Computed values

ωB97M-V without VV10//ωB97X-D3(BJ) gives gaseous HfCl4(NMe3) (name: tetrachloro(trimethylamine)hafnium) a dipole moment of 6.24 D.
PBE0-D3(BJ) predicts that gaseous ZrF4(NMe3) has a dipole moment of 5.32 D, a HOMO energy of -8.51 eV, a calculated HOMO-LUMO gap of 7.97 eV, a zero-point energy of 345.8 kJ/mol, a standard entropy at 298 K of 449 J/(mol K) and a harmonic wavenumber of the strongest infrared band of 642 cm-1.